First-principles data

Task: estimate the DFT-PBE result for YInAlN3 in P21.
Answer: mass per unit volume 5.194 g/cm³, average nearest-neighbor distance 2.014 Å, cell parameter a 6.091 Å, cell length b 5.402 Å, lattice parameter c 6.101 Å and cell angle beta (conventional cell) 119.7 deg

Task: estimate the PBE+D3(BJ) result for ordered SnS₀.₇₅Se₁.₂₅ in No. 8 (ordered Cm structure with 33% unlike-atom pairs).
Answer: mass per unit volume 5.467 g/cm³, average nearest-neighbor distance 2.667 Å, cell parameter a 24.65 Å, cell length b 3.777 Å, lattice parameter c 6.536 Å and cell angle beta (conventional cell) 105.3 deg

Q: What does DFT (LDA) give for Al₄PN₃ in No. 215?
A: The mass per unit volume is 3.048 g/cm³, the average nearest-neighbor distance is 1.976 Å, the cell parameter a is 4.619 Å and the mean bond length between the Al site and its 4 nearest neighbours is 2.006 Å.

Task: estimate the DFT-r2SCAN result for Ba₂LaSbO₆ in No. 12.
Answer: mass per unit volume 6.487 g/cm³, average nearest-neighbor distance 2.186 Å, cell parameter a 10.55 Å, cell length b 6.095 Å, lattice parameter c 6.152 Å and cell angle beta (conventional cell) 125.2 deg